According to r2SCAN+D3(BJ), an oxygen substitutional on fluorine (OF) (next to 1 Au) in AuCuF₅ (C2/c, no. 15) (1-in-20 replacement) has an energy of substitution of 2.60 eV.